## orthorhombic Nb₂CrMnP₂ in Pmn2₁
AM05 results
magnetic moment: 0.46 μB/atom

## orthorhombic Cs₆Cl₅Br in Cmmm, point defect V_Cl⁰ (site 2 of 3), 24-atom cell, from the pure elements
MS2 results
remark: doubtful: it includes the strain energy of another functional's geometry
formation enthalpy: 4.54 eV

## SnGeS₂, point defect Al_Sn in a sheet, 25% Al
PBE results
net spin magnetic moment per cell: 1 Bohr magnetons
maximum spin magnetic moment on a single atom: 0.162 Bohr magnetons

## orthorhombic InAlP₂(010) surface in Pmc2₁, 20.8 Å film
PBEsol results
ionisation energy: 5.34 eV